First-principles data

* monoclinic hafnium oxide (#14), defect pair of a substitutional Mg impurity at the Hf site and a substitutional Sn impurity at the Hf site, charge -1, spin 1/2, about C1 symmetry, nucleus: O with 2 Hf at 1.98 to 2.01 Å and 1 Mg at 2.13 Å, 2.73 Å from the atom with the most spin: HSE (remark: this charge is never the stable one) Np↑ − Np↓ in the atom's PAW sphere 0.028 electrons
* zinc oxide (ZnO), substitutional Rh impurity at the Zn site, charge +2, spin 1/2, about Cs symmetry, nucleus: O with 1 Rh at 1.93 Å and 3 Zn at 2.00 to 2.09 Å, 1.93 Å from the atom with the most spin, mean of 2 alike: HSE Np↑ − Np↓ in the atom's PAW sphere 0.105 electrons
* quartz (silica) (#154), defect pair of a substitutional As impurity at the Si site and a substitutional Ga impurity at the Si site, charge -1, spin 1/2, about C1 symmetry, nucleus: O with 2 Si at 1.60 to 1.61 Å, 4.21 Å from the atom with the most spin: HSE (remark: this charge is never the stable one) Np↑ − Np↓ in the atom's PAW sphere 0.008 electrons
* monoclinic ZrO2 (P21/c), Ni on Zr's site, charge -2, spin 1, about C1 symmetry, nucleus: O with 2 Zr at 2.00 to 2.03 Å and 1 Ni at 2.04 Å, 2.04 Å from the atom with the most spin: HSE Np↑ − Np↓ in the atom's PAW sphere 0.044 electrons
* zircon-type hafnium silicate, defect pair of a substitutional P impurity at the Si site and a substitutional Ti impurity at the Hf site, charge -3, spin 1, about C1 symmetry, nucleus: O with 1 P at 1.56 Å and 1 Hf at 2.05 Å, 2.83 Å from the atom with the most spin: HSE Np↑ − Np↓ in the atom's PAW sphere 0.016 electrons
* hexagonal lanthanum oxide (#164), defect pair of a substitutional Hf impurity at the La site and an O monovacancy, charge -2, spin 3/2, on the O site with 4 La at a mean 2.39 Å, about C3v symmetry, nucleus: O with 4 La at 2.35 to 2.48 Å, 5.89 Å from the atom with the most spin: HSE (remark: the ground state is unsure) Np↑ − Np↓ in the atom's PAW sphere 0.003 electrons
* theta-Al2O3 (C2/m), Ga on Al's site next to a vacancy of Al, charge -2, spin 1/2, on the Al site with 4 O at a mean 1.77 Å and the Al site with 4 O at a mean 1.77 Å, about C1 symmetry, nucleus: O with 2 Al at 1.89 to 1.90 Å, with the most spin: HSE Np↑ − Np↓ in the atom's PAW sphere 0.712 electrons
* gallium nitride (GaN), defect pair of a substitutional Sc impurity at the Ga site and a Ga monovacancy, charge -2, spin 1/2, about C1 symmetry, nucleus: N with 3 Ga at 1.92 to 1.93 Å, with the most spin: HSE Np↑ − Np↓ in the atom's PAW sphere 0.544 electrons
* c-boron nitride, substitutional Ti impurity at the B site, charge -1, spin 1, about Td symmetry, nucleus: N with 4 B at 1.53 to 1.57 Å, 4.0 Å from the atom with the most spin, mean of 12 alike: HSE Np↑ − Np↓ in the atom's PAW sphere 0.001 electrons
* HZO (HfZrO4) (#7), defect pair of a substitutional N impurity at the O site and a substitutional Sc impurity at the Hf site, polar orthorhombic phase, Hf and Zr in alternate (001) planes, charge +3, spin 1/2, on the O site with 2 Hf and 1 Zr at a mean 2.11 Å, about C1 symmetry, nucleus: O with 1 N at 1.34 Å, 1 Sc at 2.14 Å, 1 Zr at 2.37 Å and 1 Hf at 2.85 Å, 1.34 Å from the atom with the most spin: HSE Np↑ − Np↓ in the atom's PAW sphere 0.152 electrons